HP2-SiS2 (P21/c), Mn on Si's site, site 4e at 0.2 0.13 0.66 by HSE06 (remark: further charges may be stable) -> transition level above valence band (+1/0) 0.11 eV, transition level below conduction band (+1/0) 3.75 eV, transition level above valence band (0/-1) 1.32 eV, transition level below conduction band (0/-1) 2.54 eV, transition level above valence band (-1/-2) 2.54 eV, transition level below conduction band (-1/-2) 1.32 eV